Mg$_2$LaSi$_2$ [P4/mmm], $\mathrm{v_{Si}}^{0}$, 40-atom cell, chemical potentials of the pure elements; r2SCAN; E$_{form}$: 1.39 eV
HfTiMoCu [P4mm], (110) surface, 4.6 Å slab; r2SCAN; specific surface energy: 2.03 J/m²
MoCuAl$_4$ [P4/mmm], $\mathrm{Co_{Cu}}$, 1-in-4 replacement; PBEsol; D(E) averaged from about 0.4 eV below to about 0.4 eV above E$_F$: 0.544 states/eV per atom
Ca3NiIn3Ge2 [P-62m], (10-10) surface, 18.9 Å film; r2SCAN; work function φ: 3.28 eV